r²SCAN gives Be_Ga in CuAu-I Ga0.5Al0.5As (alloy with an ordered atomic arrangement) a net atomic charge of Be from Bader analysis, defect charge state -1 of 1.58 e.